When AlC2Hf4Se(11-20) surface in No. 187 (film thickness 6.6 Å) is calculated with HSE06 (remark: doubtful: it includes the strain energy of another functional's geometry), the surface formation energy is 2.30 J/m².
When the (100) surface of Sc2Ga3AlN6 in C2/m (9.1 Å film) is calculated with MACE-MPA-0 (machine-learned potential), the surface formation energy is 1.65 J/m².
When Au6Ba2Sr(10-10) surface in No. 191 (film thickness 21.4 Å) is calculated with r2SCAN, the surface formation energy is 0.72 J/m².
We ran r2SCAN on Co2NbSc(110) surface in No. 123 (film thickness 6.4 Å) (remark: doubtful: it includes the strain energy of another functional's geometry) and found that its surface formation energy is 2.03 J/m².
We ran HSE06 on Al2Ga3P3Sb2(100) surface in No. 44 (film thickness 8.1 Å) and found that its surface formation energy is 0.68 J/m².
We ran LDA on AgCaGaMg(110) surface in No. 216 (film thickness 12.2 Å) (remark: doubtful: it includes the strain energy of another functional's geometry) and found that its surface formation energy is 0.87 J/m².
We ran PET-OMat-S (machine-learned potential) on CoMo5Nb6(001) surface in No. 71 (film thickness 13.5 Å) and found that its surface formation energy is 2.61 J/m².
We ran HSE06 on GeS2Sc3(11-20) surface in No. 164 (film thickness 3.7 Å) (remark: doubtful: it includes the strain energy of another functional's geometry) and found that its surface formation energy is 1.11 J/m².
When BrCuINa(11-20) surface in No. 156 (film thickness 4.3 Å) is calculated with HISS (remark: doubtful: it includes the strain energy of another functional's geometry), the surface formation energy is 0.10 J/m².
When GaSrZn(100) surface in No. 44 (film thickness 4.6 Å) is calculated with HSE06 (remark: doubtful: it includes the strain energy of another functional's geometry), the surface formation energy is 0.79 J/m².
We ran MS-B86bl on the (11-20) surface of InAl2PSb2 in P3m1 (10.7 Å film) (remark: doubtful: it includes the strain energy of another functional's geometry) and found that its surface formation energy is 0.35 J/m².
We ran PET-MAD-S 1.6 (machine-learned potential) on AgAuPtZn(110) surface in No. 99 (film thickness 4.1 Å) and found that its surface formation energy is 1.29 J/m².
We ran revTPSS on pyrite-type magnesium ditelluride(110) surface (film thickness 7.4 Å) (remark: doubtful: it includes the strain energy of another functional's geometry) and found that its surface formation energy is 0.51 J/m².
When the (001) surface of BaSiO3 in P212121 (18.7 Å film) is calculated with r2SCAN, the surface formation energy is 0.48 J/m².
When Cl4Cs2Mg(100) surface in No. 139 (film thickness 7.6 Å) is calculated with PBEsol, the surface formation energy is 0.21 J/m².
We ran HISS on AlAs4BGa2(010) surface in No. 8 (film thickness 5.7 Å) (remark: doubtful: it includes the strain energy of another functional's geometry) and found that its surface formation energy is 0.83 J/m².
When Ag5Se(10-10) surface in No. 189 (film thickness 4.4 Å) is calculated with HSE06 (remark: doubtful: it includes the strain energy of another functional's geometry), the surface formation energy is 0.82 J/m².
We ran rev-vdW-DF2 on the (100) surface of TiTa2NbC4 in I-4m2 (4.4 Å film) (remark: doubtful: it includes the strain energy of another functional's geometry) and found that its surface formation energy is 2.20 J/m².
When Al2Cu2Pt(11-20) surface in No. 156 (film thickness 6.1 Å) is calculated with HISS+SOC (remark: doubtful: it includes the strain energy of another functional's geometry), the surface formation energy is 1.45 J/m².
We ran EAM (force field) on Ni7Zr2(001) surface in No. 12 (film thickness 6.0 Å) and found that its surface formation energy is 2.03 J/m².
We ran PBEsol on NiRh4(101) surface in No. 139 (film thickness 7.9 Å) and found that its surface formation energy is 2.81 J/m².
We ran r2SCAN on AsLaORh(100) surface in No. 129 (film thickness 6.1 Å) and found that its surface formation energy is 1.12 J/m².
When S2SeTe2Zn5(100) surface in No. 119 (film thickness 6.1 Å) is calculated with HSE06, the surface formation energy is 0.35 J/m².
When AgFeZr4(110) surface in No. 124 (film thickness 9.2 Å) is calculated with r2SCAN, the surface formation energy is 1.26 J/m².